Simulation summary

* β-Si3N4(10-10) surface with 4.5 NH2 and 4.5 NH groups per nm², Cl atom (bonded to Zr; accepting an H bond from N; one of 2 alike) of intact adsorbed ZrCl4, coverage 0.76 per nm²: r2SCAN ΔSCF on r2SCAN+rVV10 geometries (remark: not checked against measurements) chemical shift ΔE_b of the chlorine 2p3/2 binding energy relative to chlorine bonded to zirconium in ZrCl4 vapour -3.28 eV, Cl 2p3/2 BE shift, initial-state part (reference: Cl bonded to Zr in gas-phase ZrCl4) -2.19 eV, Cl 2p3/2 core-level shift minus its initial-state part, relative to Cl bonded to Zr in gas-phase ZrCl4 -1.09 eV